Formula, Symmetry, System, Functional, Remark, Result
ordered LuSe₀.₇₅S₀.₂₅, Pm3̄m, "neutral Lu vacancy (VLu) (next to 2 S and 4 Se), 32-atom cell, from the pure elements", r²SCAN, -, defect formation energy -0.46 eV
MgNiO3, Pnma, -, LDA, -, density of states within about 0.4 eV of the Fermi level 0.441 states/eV per atom
B2 PdIn, -, "Fe dopant on a Pd site (FePd), 6.25% Fe", r²SCAN, -, density of states within about 0.4 eV of the Fermi level 0.350 states/eV per atom; spin polarisation near the Fermi level -5.59 %; largest spin moment on one atom 2.662 μB
V₂Cr₃, I4/mmm, -, GGA-PBEsol, -, density of states within about 0.4 eV of the Fermi level 0.746 states/eV per atom
Ga₄AlN₃P₂, C2, "(100)-oriented surface, 7.7 Å film", PBEsol+D3, "doubtful: the cells may differ in a second way, such as a distortion that only some of them made, so their differences needn't come from the stated change", ionization potential 5.45 eV
Mn2Fe2Co, R-3m, "(10-11) surface, 6.3 Å film", GGA-PBEsol, doubtful, density of states within about 0.2 eV of the Fermi level 1.394 states/eV per atom; spin polarisation near the Fermi level -4.81 %; largest spin moment on one atom 2.595 μB
Ag₂CuSiS₄, I4̄, "neutral Ag vacancy (VAg) (site 1 of 2), 32-atom cell, from the pure elements", HSE, doubtful: it includes the strain energy of another functional's geometry, defect formation energy 1.58 eV
AgAu₇Sn₈Sb₈, P1, -, GGA-PBEsol, -, energy of formation -0.14 eV per atom
BaCrO₄, Cmcm, "(001)-oriented surface, 15.9 Å film", HSE, -, ionization potential 7.91 eV
ordered InTe₀.₅S₀.₅, Pmn2₁, "neutral In-on-Te antisite (InTe), 32-atom cell", GGA-PBEsol, -, mean outward shift of the defect site's first shell of neighbours 0.116 Å; largest shift of a host atom 0.396 Å
Rb₂Zn₂OS₂, C2/m, "neutral O vacancy (VO), 28-atom cell, from the pure elements", r²SCAN, -, defect formation energy 4.25 eV
Ni₈In₂P, P4/mmm, "O dopant on a P site (OP), 1 in 4", r²SCAN, -, lattice constant a 3.650 Å; lattice constant c 10.06 Å; mean distance from the doped site to its 8 nearest neighbours 2.175 Å; change in volume per atom -0.936 %